Computed values

PET-OMAD-S (machine-learned potential) gives CsNaPb2Br6 [P4/mmm] a volume of 40.1 Å³/atom. MACE-MPA-0 (machine-learned potential) predicts that orthorhombic SrMgO₂ [Pnma, no. 62] has a volume of 14.3 Å³/atom.